DFT results

formula & symmetry & functional & remark & result \\
\hline
GePoO4 & I4_1/amd & DFT (r2SCAN) & with spin-orbit coupling & decomposition energy (negative if stable) 50 meV/atom \\
TlCu7Pd24S14 (thallium copper palladium sulfide) & Cm & DFT (r2SCAN) & with spin-orbit coupling & decomposition energy (negative if stable) 42 meV/atom \\
BaTe & R-3m & r2SCAN+rVV10 & - & decomposition energy (negative if stable) 38 meV/atom \\
Sc2PdSb2 (scandium palladium antimonide) & R3m & r2SCAN+rVV10 & - & decomposition energy (negative if stable) 41 meV/atom; density of states at the Fermi level 0.22 per eV per atom \\
Al7Ge13Si4Te8 & P3m1 & optB86b-vdW & - & decomposition energy (negative if stable) 41 meV/atom; density of states at the Fermi level 0.09 per eV per atom \\
LaPd3Si (lanthanum palladium silicide) & P4mm & DFT (r2SCAN) & - & decomposition energy (negative if stable) -12 meV/atom; density of states at the Fermi level 0.55 per eV per atom \\
HfGeSi & Cmcm & DFT (r2SCAN) & with spin-orbit coupling & decomposition energy (negative if stable) 52 meV/atom \\
KIr4Al3Sn & P4/nmm & r2SCAN+rVV10 & with spin-orbit coupling & decomposition energy (negative if stable) 32 meV/atom \\
Cu6Ni2Tb3CsSi6As2 & P-4m2 & DFT (r2SCAN) & - & decomposition energy (negative if stable) 67 meV/atom; density of states at the Fermi level 0.32 per eV per atom \\
Mg3In2SnTe8 (magnesium indium tin telluride) & P-4 & r2SCAN+rVV10 & - & decomposition energy (negative if stable) 50 meV/atom \\
intermetallic Ni6Ag3Cd2In13 & P3m1 & DFT (r2SCAN) & - & decomposition energy (negative if stable) 34 meV/atom; density of states at the Fermi level 0.32 per eV per atom \\
Rb2HfTe3 (rubidium hafnium telluride) & C2/m & r2SCAN+rVV10 & with spin-orbit coupling & decomposition energy (negative if stable) 32 meV/atom \\